Relaxed structures from a DFT study of Ti(CH3CH(CH3)O)4 adsorbed on Si-terminated C54-TiSi2(111) precovered with 7.7 CH3 per nm²

They can include metastable forms and reference structures, such as a clean host or a free molecule. Learned potentials proposed many of the starting structures, and made any amorphous part.

A slab (C26H70O4Si64Ti33), relaxed in rev-vdW-DF2 with the first 40 atoms held:
197
Lattice="13.9682 0 0 -5.9337 13.0041 0 0 0 30" pbc="T T F"
Si 10.981 0.555 6
Si 1.509 2.181 6
Si 6.006 3.806 6
Si 10.502 5.432 6
Si 1.03 7.057 6
Si 5.526 8.683 6
Si -3.946 10.308 6
Si 0.551 11.934 6
Si 8.08 1.548 6.934
Si -1.392 3.174 6.934
Si 3.104 4.799 6.934
Si 7.601 6.425 6.934
Si -1.871 8.05 6.934
Si 2.625 9.676 6.934
Si 7.122 11.301 6.934
Si -2.35 12.927 6.934
Ti 13.449 0.798 7.256
Ti 3.977 2.423 7.256
Ti 8.473 4.049 7.256
Ti -0.999 5.674 7.256
Ti 3.498 7.3 7.256
Ti 7.994 8.925 7.256
Ti -1.478 10.551 7.256
Ti 3.019 12.176 7.256
Ti 6.051 0.165 8.19
Ti 10.548 1.791 8.19
Ti 1.076 3.416 8.19
Ti 5.572 5.042 8.19
Ti 10.068 6.667 8.19
Ti 0.597 8.293 8.19
Ti 5.093 9.918 8.19
Ti -4.379 11.544 8.19
Si 1.948 1.04 8.512
Si 6.445 2.666 8.512
Si 10.941 4.291 8.512
Si 1.469 5.917 8.512
Si 5.965 7.542 8.512
Si -3.506 9.168 8.512
Si 0.99 10.793 8.512
Si 5.486 12.419 8.512
Si 8.491 0.455 9.449
Si -1.466 6.953 9.45
Si -1.932 11.841 9.438
Si 12.992 2.094 9.484
Si 3.511 3.704 9.491
Si 8.035 5.342 9.457
Si 3.028 8.589 9.472
Si 7.524 10.216 9.486
Si 4.344 1.273 9.719
Si 8.846 2.919 9.683
Si 8.342 7.798 9.74
Si -1.105 9.424 9.688
Si -0.629 4.529 9.767
Si 3.841 6.164 9.751
Si 3.386 11.044 9.769
Si 7.88 12.67 9.774
Si 5.402 8.757 10.433
Si 1.46 2.231 10.478
Si 5.926 3.915 10.517
Si -4.026 10.403 10.518
Si 10.924 0.66 10.567
Si 0.958 7.165 10.567
Si 10.464 5.535 10.655
Si 0.51 12.044 10.659
Ti 6.787 1.575 11.073
Ti 6.334 6.373 11.108
Ti -3.15 8.07 11.099
Ti -3.607 12.857 11.126
Ti 11.393 3.124 11.245
Ti 1.76 4.748 11.232
Ti 1.421 9.632 11.22
Ti 5.796 11.243 11.251
Ti 8.382 4.148 11.821
Ti -1.557 10.653 11.828
Ti 4.011 2.496 11.886
Ti -1.12 5.786 11.883
Ti 3.387 7.398 11.912
Ti 8.025 8.998 11.932
Ti 2.881 12.293 11.896
Ti 13.373 0.895 11.953
Si 9.265 1.777 12.102
Si -0.659 8.279 12.119
Si 4.785 0.078 12.197
Si 4.21 5.035 12.438
Si 8.688 6.586 12.421
Si 8.236 11.538 12.468
Si 5.583 8.76 12.685
Si 1.575 2.246 12.78
Si 3.512 9.944 12.914
Si -0.474 3.455 12.97
Si 6.162 3.557 13.012
Si -3.781 10.117 13.012
Si 11.01 0.371 13.087
Si 1.079 6.821 13.088
Si 10.448 4.69 13.347
Si 0.502 11.201 13.375
H -2.873 7.202 13.786
H -1.408 6.192 13.941
H 2.536 12.917 13.881
H 3.873 2.203 14.039
H 6.872 0.63 14.114
H 13.671 0.552 14.142
C -2.524 6.194 14.052
H 3.767 7.017 14.138
C 8.375 7.464 14.141
H 8.052 8.537 14.126
C 4.195 5.985 14.151
C 8.126 12.505 14.169
C 1.478 12.681 14.166
C 2.776 2.206 14.285
H 5.218 6.09 14.536
H 7.548 6.919 14.624
H -4.845 12.567 14.625
H 9.329 2.973 14.836
H 9.264 7.444 14.786
H -0.577 9.409 14.821
H 7.445 11.957 14.838
H 2.621 1.276 14.853
H 2.608 3.081 14.929
C -0.459 3.546 14.913
C 6.335 3.537 14.94
H 3.578 5.424 14.871
C 3.602 10.033 14.851
C -3.567 10.116 14.933
C 10.992 0.315 15.02
C 10.029 3.805 14.997
C 1.099 6.753 15.018
C 0.108 10.249 15
H -2.649 6.091 15.144
H 4.661 10.084 15.145
H 6.895 2.633 15.23
H -2.994 9.227 15.238
H -3.004 11.009 15.247
H 1.579 12.389 15.225
H -0.867 2.618 15.346
H 0.568 3.66 15.289
H -1.042 4.389 15.306
H 6.898 4.412 15.298
H 3.176 9.12 15.296
H 3.091 10.901 15.287
H 10.005 0.627 15.394
H 5.354 3.516 15.44
H 1.383 5.744 15.351
H 0.1 6.973 15.419
H 1.81 7.474 15.447
H 5.244 12.291 15.362
H 11.753 0.973 15.464
H 10.924 3.409 15.5
H 1.017 9.861 15.483
H -4.534 10.089 15.46
H 9.559 4.547 15.665
H -0.378 10.953 15.699
H 6.645 9.091 15.933
H -1.475 7.831 16.447
H 5.876 6.914 16.885
H 4.604 8.161 17.028
C 6.63 8.944 17.033
O -3.314 7.364 17.172
H 8.012 3.6 17.274
C -1.947 7.65 17.433
C 5.608 7.865 17.369
O 7.934 8.535 17.417
H 5.336 10.657 17.364
H -1.401 5.546 17.466
H 7.083 11.025 17.46
O 8.331 5.581 17.621
C 6.313 10.278 17.701
H -2.339 9.753 17.79
Ti 9.03 7.215 17.995
C 8.083 4.28 18.143
C -1.279 6.445 18.088
H 5.939 4.6 18.216
H -0.201 6.624 18.226
C -1.802 8.919 18.266
H 10.186 3.852 18.443
H -0.741 9.197 18.36
H 5.573 7.701 18.458
H 6.275 10.155 18.795
C 6.749 4.269 18.881
C 9.248 3.831 19.018
H -1.734 6.253 19.073
H 6.513 3.254 19.236
H -2.214 8.761 19.275
H 9.087 2.804 19.379
H 6.787 4.944 19.75
O 9.272 7.36 19.772
H 9.355 4.499 19.887
H 8.101 9.75 20.223
H -4.101 9.888 20.408
C 8.953 9.489 20.868
H 6.908 7.613 21.038
C 9.043 7.976 21.029
H 7.877 6.292 21.749
C 7.788 7.383 21.66
H 9.915 7.73 21.666
H 8.815 9.973 21.846
H 7.623 7.802 22.664

A slab (C26H70O4Si64Ti33), relaxed in rev-vdW-DF2 with the first 40 atoms held:
197
Lattice="13.9682 0 0 -5.9337 13.0041 0 0 0 30" pbc="T T F"
Si 10.981 0.555 6
Si 1.509 2.181 6
Si 6.006 3.806 6
Si 10.502 5.432 6
Si 1.03 7.057 6
Si 5.526 8.683 6
Si -3.946 10.308 6
Si 0.551 11.934 6
Si 8.08 1.548 6.934
Si -1.392 3.174 6.934
Si 3.104 4.799 6.934
Si 7.601 6.425 6.934
Si -1.871 8.05 6.934
Si 2.625 9.676 6.934
Si 7.122 11.301 6.934
Si -2.35 12.927 6.934
Ti 13.449 0.798 7.256
Ti 3.977 2.423 7.256
Ti 8.473 4.049 7.256
Ti -0.999 5.674 7.256
Ti 3.498 7.3 7.256
Ti 7.994 8.925 7.256
Ti -1.478 10.551 7.256
Ti 3.019 12.176 7.256
Ti 6.051 0.165 8.19
Ti 10.548 1.791 8.19
Ti 1.076 3.416 8.19
Ti 5.572 5.042 8.19
Ti 10.068 6.667 8.19
Ti 0.597 8.293 8.19
Ti 5.093 9.918 8.19
Ti -4.379 11.544 8.19
Si 1.948 1.04 8.512
Si 6.445 2.666 8.512
Si 10.941 4.291 8.512
Si 1.469 5.917 8.512
Si 5.965 7.542 8.512
Si -3.506 9.168 8.512
Si 0.99 10.793 8.512
Si 5.486 12.419 8.512
Si 8.019 5.339 9.436
Si -1.933 11.842 9.437
Si 8.49 0.452 9.456
Si 12.992 2.096 9.485
Si 3.512 3.703 9.492
Si -1.46 6.957 9.453
Si 3.04 8.599 9.483
Si 7.527 10.204 9.493
Si 4.348 1.273 9.72
Si 8.848 2.926 9.694
Si 8.364 7.775 9.716
Si -1.105 9.431 9.694
Si -0.628 4.53 9.772
Si 3.852 6.162 9.767
Si 3.393 11.032 9.776
Si 7.872 12.662 9.769
Si 1.461 2.239 10.47
Si 5.924 3.908 10.526
Si 5.468 8.737 10.473
Si -4.026 10.412 10.531
Si 10.923 0.66 10.57
Si 0.974 7.167 10.569
Si 10.46 5.531 10.665
Si 0.509 12.033 10.67
Ti 6.787 1.571 11.08
Ti 6.34 6.362 11.111
Ti -3.163 8.073 11.078
Ti -3.61 12.868 11.115
Ti 1.762 4.746 11.232
Ti 5.778 11.243 11.243
Ti 11.39 3.122 11.253
Ti 1.448 9.626 11.256
Ti 8.357 4.145 11.842
Ti -1.593 10.646 11.846
Ti 13.377 0.891 11.942
Ti 4.005 2.486 11.89
Ti -1.129 5.786 11.895
Ti 3.423 7.397 11.943
Ti 8.024 8.987 11.885
Ti 2.893 12.283 11.903
Si 9.265 1.773 12.108
Si -0.676 8.274 12.106
Si 4.782 0.068 12.209
Si 8.8 6.569 12.196
Si 4.222 5.022 12.441
Si 8.242 11.522 12.445
Si 1.571 2.239 12.77
Si 5.594 8.744 12.77
Si -0.479 3.445 12.952
Si 6.148 3.52 13.04
Si 3.544 9.944 12.983
Si -3.804 10.017 13.049
Si 11.022 0.369 13.087
Si 1.066 6.839 13.085
Si 10.435 4.721 13.372
Si 0.498 11.215 13.367
H -1.484 6.411 13.882
H 2.544 12.897 13.905
H 7.901 8.657 14.018
H 13.719 0.539 14.114
H 6.885 0.628 14.134
H 3.847 2.151 14.052
H 3.759 7.025 14.127
H -3.075 7.14 14.126
C 8.157 12.485 14.146
C 4.142 5.972 14.153
C -2.541 6.183 14.173
C 1.482 12.674 14.185
C 2.751 2.236 14.284
C 6.804 8.677 14.265
H 5.147 6.03 14.594
H -4.815 12.537 14.607
H 9.236 3.001 14.816
H 3.468 5.436 14.838
H 6.638 7.749 14.833
H -0.681 9.457 14.78
H 7.466 11.96 14.823
H 2.529 1.356 14.909
H 2.62 3.158 14.869
C -0.466 3.51 14.887
H 6.653 9.554 14.91
C 3.568 9.999 14.93
C 11.001 0.322 15.019
C 6.296 3.492 14.971
C 9.983 3.786 14.992
C 1.057 6.77 15.019
C -3.655 9.983 14.976
C 0.055 10.25 14.969
H -2.439 5.887 15.231
H 1.571 12.373 15.243
H -0.904 2.589 15.301
H 6.826 2.577 15.282
H 0.562 3.571 15.271
H -1.015 4.369 15.293
H 6.875 4.355 15.332
H -3.035 9.121 15.275
H 3.136 9.076 15.347
H 4.602 10.071 15.298
H -3.17 10.898 15.348
H 3.016 10.852 15.345
H 10.065 0.769 15.39
H 10.871 3.322 15.449
H 1.216 5.732 15.35
H 0.081 7.103 15.402
H 0.945 9.792 15.425
H 5.094 12.278 15.35
H 11.848 0.852 15.478
H 5.306 3.501 15.454
H 1.838 7.401 15.466
H 9.331 9.898 15.468
H 9.565 4.516 15.707
H -0.375 10.963 15.69
H 4.29 0.126 16.128
H 6.481 10.919 16.499
O 2.453 0.028 17.005
C 3.86 0.196 17.15
H 3.717 2.363 17.108
H 7.667 8.902 17.395
H -1.221 3.14 17.582
H 1.198 3.767 17.601
C 6.764 10.867 17.57
H -1.775 11.097 17.606
O -0.083 1.458 17.725
C 4.174 1.575 17.723
O 8.037 11.48 17.692
H 5.261 1.746 17.755
H 5.923 8.879 17.784
C 6.874 9.4 17.971
C -1.495 12.081 18.009
H -0.396 12.144 18.043
H 5.653 12.667 18.044
Ti -4.995 12.995 18.034
H 4.722 11.159 18.242
C -0.534 2.672 18.313
C 5.712 11.62 18.375
C 0.651 3.606 18.541
H 3.776 1.655 18.748
H 0.311 4.582 18.916
H 7.114 9.314 19.042
H -1.88 12.161 19.037
H 1.342 3.167 19.278
H 11.825 1.706 19.405
H 5.967 11.599 19.447
C 12.665 2.388 19.599
O 1.409 0.03 19.769
H 12.261 3.32 20.022
H -0.638 1.924 20.345
H 8.817 10.541 20.439
H -3.392 10.738 20.64
C -4.373 11.003 21.062
C -4.543 12.517 21.091
H -5.532 12.76 21.527
H -2.466 12.989 21.49
C 2.474 0.211 21.906
H 2.329 1.3 21.887
H -4.441 10.586 22.078
H -3.485 12.876 22.952

A slab (C26H70O4Si64Ti33), relaxed in rev-vdW-DF2 with the first 40 atoms held:
197
Lattice="13.9682 0 0 -5.9337 13.0041 0 0 0 30" pbc="T T F"
Si 10.981 0.555 6
Si 1.509 2.181 6
Si 6.006 3.806 6
Si 10.502 5.432 6
Si 1.03 7.057 6
Si 5.526 8.683 6
Si -3.946 10.308 6
Si 0.551 11.934 6
Si 8.08 1.548 6.934
Si -1.392 3.174 6.934
Si 3.104 4.799 6.934
Si 7.601 6.425 6.934
Si -1.871 8.05 6.934
Si 2.625 9.676 6.934
Si 7.122 11.301 6.934
Si -2.35 12.927 6.934
Ti 13.449 0.798 7.256
Ti 3.977 2.423 7.256
Ti 8.473 4.049 7.256
Ti -0.999 5.674 7.256
Ti 3.498 7.3 7.256
Ti 7.994 8.925 7.256
Ti -1.478 10.551 7.256
Ti 3.019 12.176 7.256
Ti 6.051 0.165 8.19
Ti 10.548 1.791 8.19
Ti 1.076 3.416 8.19
Ti 5.572 5.042 8.19
Ti 10.068 6.667 8.19
Ti 0.597 8.293 8.19
Ti 5.093 9.918 8.19
Ti -4.379 11.544 8.19
Si 1.948 1.04 8.512
Si 6.445 2.666 8.512
Si 10.941 4.291 8.512
Si 1.469 5.917 8.512
Si 5.965 7.542 8.512
Si -3.506 9.168 8.512
Si 0.99 10.793 8.512
Si 5.486 12.419 8.512
Si 8.019 5.339 9.436
Si -1.934 11.842 9.438
Si 8.49 0.452 9.456
Si 12.993 2.094 9.486
Si 3.513 3.703 9.492
Si -1.46 6.957 9.452
Si 3.04 8.6 9.482
Si 7.528 10.203 9.492
Si 4.349 1.274 9.721
Si 8.849 2.925 9.694
Si 8.364 7.774 9.715
Si -1.106 9.431 9.693
Si -0.628 4.53 9.772
Si 3.852 6.162 9.767
Si 3.393 11.033 9.775
Si 7.871 12.661 9.769
Si 1.464 2.242 10.47
Si 5.926 3.909 10.525
Si 5.469 8.737 10.471
Si -4.028 10.413 10.533
Si 10.925 0.659 10.573
Si 0.973 7.167 10.568
Si 10.461 5.53 10.665
Si 0.508 12.033 10.671
Ti 6.789 1.572 11.082
Ti 6.341 6.363 11.111
Ti -3.164 8.071 11.071
Ti -3.613 12.87 11.114
Ti 1.763 4.747 11.23
Ti 5.782 11.24 11.243
Ti 11.393 3.123 11.253
Ti 1.449 9.626 11.253
Ti 8.362 4.144 11.842
Ti -1.595 10.648 11.848
Ti 13.377 0.883 11.946
Ti 4.007 2.488 11.892
Ti -1.128 5.786 11.895
Ti 3.423 7.4 11.94
Ti 8.023 8.985 11.883
Ti 2.888 12.284 11.903
Si 9.272 1.77 12.111
Si -0.679 8.277 12.104
Si 4.778 0.07 12.204
Si 8.802 6.569 12.198
Si 4.22 5.026 12.437
Si 8.258 11.513 12.455
Si 1.576 2.22 12.772
Si 5.593 8.741 12.769
Si -0.466 3.445 12.949
Si 6.148 3.528 13.034
Si 3.544 9.946 12.975
Si 11.018 0.348 13.092
Si 1.064 6.84 13.082
Si -3.791 9.989 13.055
Si 10.438 4.727 13.37
Si 0.505 11.196 13.371
H -1.48 6.412 13.882
H 2.529 12.898 13.911
H 7.882 8.663 14.029
H 13.699 0.526 14.118
H 6.867 0.634 14.102
H 3.856 2.156 14.052
C 4.148 5.979 14.148
H 3.753 7.028 14.126
H -3.068 7.14 14.145
C -2.535 6.181 14.179
C 8.153 12.477 14.153
C 1.463 12.681 14.178
C 2.759 2.238 14.284
C 6.787 8.683 14.276
H 5.156 6.046 14.579
H -4.823 12.552 14.618
H 9.224 3.008 14.802
H 3.486 5.436 14.839
H 6.619 7.757 14.849
H -0.476 9.321 14.785
H 7.464 11.949 14.831
H 2.541 1.363 14.917
H 2.622 3.161 14.867
C -0.419 3.525 14.883
H 6.631 9.564 14.915
C 3.589 10.027 14.916
C 11.022 0.299 15.024
C 6.314 3.524 14.963
C 10 3.766 14.978
C 1.071 6.789 15.015
C -3.642 9.841 14.978
C 0.114 10.226 14.983
H 0.598 3.751 15.236
H -2.424 5.877 15.234
H -2.668 9.399 15.236
H 1.536 12.4 15.243
H -0.695 2.553 15.318
H 6.813 2.596 15.285
H -1.081 4.295 15.299
H 6.925 4.373 15.304
H 4.625 10.114 15.271
H 3.038 10.884 15.325
H 10.064 0.683 15.409
H 10.887 3.256 15.385
H 1.332 5.777 15.359
H 0.071 7.029 15.407
H 1.79 7.499 15.446
H 3.169 9.107 15.354
H 9.534 9.204 15.403
H -3.701 10.834 15.45
H 5.196 12.261 15.36
H 11.84 0.886 15.464
H 5.329 3.577 15.452
H 1.025 9.935 15.527
H -0.475 10.891 15.635
H 9.631 4.482 15.732
H -1.821 12.7 16.024
H 7.784 10.387 16.612
H 4.214 2.035 16.91
O 2.374 0.141 16.99
C -2.153 12.92 17.061
H 12.048 2.512 17.277
H 5.576 1.054 17.515
C 4.482 1.18 17.546
O -0.281 1.329 17.541
H 5.639 9.527 17.591
H -2.362 10.818 17.586
H 5.699 11.31 17.622
C 7.646 10.354 17.711
H 7.886 8.198 17.791
H 0.033 3.94 17.859
C -1.844 11.717 17.949
H 9.4 9.116 18.016
C 6.155 10.395 18.028
H -0.763 11.512 17.965
C 12.719 2.21 18.104
Ti 0.96 0.145 18.153
C 8.325 9.099 18.247
O 8.278 11.498 18.257
H 4.182 1.406 18.581
C -0.556 3.454 18.649
H 11.422 0.589 18.733
H -1.296 4.176 19.027
H -2.171 11.92 18.982
H 6.001 10.382 19.118
C 11.886 1.49 19.159
H 8.2 9.036 19.338
H 11.088 2.146 19.536
H 0.121 3.18 19.473
O 1.492 0.635 19.802
H 12.518 1.189 20.01
H -3.879 11.339 21.125
C 1.574 0.447 21.205
H 8.344 11.686 21.177
H 3.734 0.284 21.256
H 3.121 1.955 21.387
C -4.645 11.998 21.565
C 2.942 0.914 21.688
H 0.796 1.09 21.664
H -4.637 11.863 22.656
H 3.007 0.85 22.785

A slab (C26H70O4Si64Ti33), relaxed in rev-vdW-DF2 with the first 40 atoms held:
197
Lattice="13.9682 0 0 -5.9337 13.0041 0 0 0 30" pbc="T T F"
Si 10.981 0.555 6
Si 1.509 2.181 6
Si 6.006 3.806 6
Si 10.502 5.432 6
Si 1.03 7.057 6
Si 5.526 8.683 6
Si -3.946 10.308 6
Si 0.551 11.934 6
Si 8.08 1.548 6.934
Si -1.392 3.174 6.934
Si 3.104 4.799 6.934
Si 7.601 6.425 6.934
Si -1.871 8.05 6.934
Si 2.625 9.676 6.934
Si 7.122 11.301 6.934
Si -2.35 12.927 6.934
Ti 13.449 0.798 7.256
Ti 3.977 2.423 7.256
Ti 8.473 4.049 7.256
Ti -0.999 5.674 7.256
Ti 3.498 7.3 7.256
Ti 7.994 8.925 7.256
Ti -1.478 10.551 7.256
Ti 3.019 12.176 7.256
Ti 6.051 0.165 8.19
Ti 10.548 1.791 8.19
Ti 1.076 3.416 8.19
Ti 5.572 5.042 8.19
Ti 10.068 6.667 8.19
Ti 0.597 8.293 8.19
Ti 5.093 9.918 8.19
Ti -4.379 11.544 8.19
Si 1.948 1.04 8.512
Si 6.445 2.666 8.512
Si 10.941 4.291 8.512
Si 1.469 5.917 8.512
Si 5.965 7.542 8.512
Si -3.506 9.168 8.512
Si 0.99 10.793 8.512
Si 5.486 12.419 8.512
Si 8.02 5.34 9.437
Si -1.932 11.841 9.437
Si 8.491 0.453 9.454
Si 12.991 2.097 9.483
Si 3.509 3.703 9.494
Si -1.461 6.954 9.456
Si 3.039 8.598 9.484
Si 7.527 10.205 9.492
Si 4.346 1.272 9.718
Si 8.848 2.926 9.693
Si 8.364 7.775 9.718
Si -1.103 9.427 9.694
Si -0.625 4.529 9.775
Si 3.853 6.162 9.769
Si 3.393 11.03 9.775
Si 7.87 12.664 9.768
Si 1.45 2.235 10.476
Si 5.926 3.908 10.526
Si 5.47 8.738 10.472
Si -4.027 10.41 10.525
Si 10.925 0.663 10.569
Si 0.971 7.163 10.57
Si 10.461 5.53 10.672
Si 0.51 12.032 10.665
Ti 6.789 1.571 11.08
Ti 6.339 6.363 11.112
Ti -3.164 8.073 11.081
Ti -3.61 12.864 11.114
Ti 1.76 4.74 11.241
Ti 5.778 11.246 11.236
Ti 11.398 3.121 11.257
Ti 1.443 9.622 11.256
Ti 8.367 4.146 11.842
Ti -1.592 10.647 11.841
Ti 13.376 0.896 11.943
Ti 4.01 2.486 11.889
Ti -1.128 5.779 11.902
Ti 3.425 7.4 11.942
Ti 8.023 8.991 11.886
Ti 2.888 12.283 11.898
Si 9.273 1.771 12.104
Si -0.686 8.272 12.11
Si 4.781 0.067 12.201
Si 8.796 6.572 12.205
Si 4.214 5.025 12.44
Si 8.24 11.527 12.441
Si 1.583 2.238 12.778
Si 5.586 8.766 12.767
Si -0.47 3.442 12.981
Si 6.147 3.527 13.028
Si 3.53 9.947 12.988
Si -3.802 10.025 13.038
Si 11.018 0.342 13.086
Si 1.066 6.856 13.084
Si 10.432 4.695 13.391
Si 0.49 11.217 13.363
H -1.488 6.38 13.902
H 2.561 12.887 13.87
H 3.884 2.181 14.04
H 7.89 8.7 14.023
H 13.704 0.523 14.127
H 6.913 0.64 14.102
C 4.143 5.979 14.149
H 3.768 7.035 14.122
H -3.078 7.119 14.137
C 1.495 12.677 14.147
C -2.548 6.16 14.19
C 8.157 12.475 14.153
C 2.786 2.192 14.284
C 6.791 8.722 14.263
H 5.15 6.029 14.586
H -4.807 12.536 14.595
H 9.311 2.889 14.783
H 3.468 5.449 14.838
H 6.623 7.796 14.832
H -0.681 9.48 14.806
H 7.482 11.937 14.836
H 2.626 1.266 14.857
H 2.625 3.072 14.924
C -0.442 3.507 14.925
C 6.334 3.546 14.948
H 6.634 9.599 14.908
C 3.555 10.004 14.933
C 11.007 0.277 15.019
C 10.006 3.715 14.987
C 1.053 6.805 15.015
C -3.641 10.015 14.969
C 0.044 10.285 14.987
H -2.454 5.868 15.249
H 1.59 12.377 15.203
H -0.857 2.578 15.347
H 6.925 2.675 15.273
H 0.589 3.602 15.295
H -1.011 4.351 15.336
H 6.872 4.444 15.287
H -3.099 9.109 15.283
H 3.118 9.083 15.349
H 4.587 10.073 15.307
H -3.069 10.889 15.316
H 3.005 10.859 15.347
H 10.032 0.614 15.403
H 1.181 5.767 15.355
H 0.084 7.169 15.392
H 5.231 12.245 15.354
H 11.787 0.909 15.464
H 10.91 3.294 15.451
H 5.357 3.509 15.457
H 1.849 7.417 15.461
H 0.934 9.849 15.464
H 9.34 10.019 15.458
H 9.53 4.392 15.715
H -0.404 11.01 15.688
H 8.42 6.583 15.93
H 5.718 0.695 16.281
H 5.92 6.824 16.802
H 2.643 4.2 16.937
C 8.751 6.891 16.935
H 8.918 7.979 16.927
H 9.709 6.395 17.149
H 2.12 12.925 17.237
C 5.324 0.668 17.308
H 4.564 1.458 17.405
H -1.096 12.697 17.471
H 2.925 5.82 17.629
C 6.362 7.182 17.745
H 6.472 8.276 17.689
C 2.571 4.802 17.855
O 7.569 5.097 17.996
C 7.712 6.511 17.984
O 7.032 2.171 18.137
H 1.512 4.856 18.152
C 1.619 12.841 18.213
C 6.447 0.882 18.32
H 1.213 11.824 18.316
O 4.755 4.072 18.499
H 5.659 6.944 18.557
Ti 6.523 3.81 18.75
C 3.417 4.181 18.958
H 8.091 6.82 18.98
H 2.375 13.001 18.995
H 3.049 3.154 19.157
H 6.014 0.833 19.341
H 3.701 6.016 20.072
C 3.372 4.981 20.254
H 9.389 4.47 20.422
O 6.813 3.812 20.537
H 2.347 5.009 20.654
H 4.034 4.534 21.008
H 8.161 2.511 21.372
C 8.939 4.521 21.424
C 7.778 3.538 21.541
H 8.581 5.548 21.594
H 9.716 4.294 22.169
H 6.263 2.885 22.949
C 7.1 3.595 22.905
H 6.708 4.607 23.088
H 7.813 3.345 23.704
